First-principles data

According to SevenNet-l3i5 (machine-learned potential), EuSi3 in P4/mmm has a formation energy per atom of -0.1 eV atom⁻¹.
According to GGA-PBE, K2ZrMoO6 in P4/mmm has a mean density of states in a window of roughly ±0.2 eV centred on EF of 0.108 states/eV per atom.